GW (G0W0 from r²SCAN) predicts that NbOBr2 [C2, no. 5] (start: r²SCAN) has a theoretical energy gap of 2.10 eV.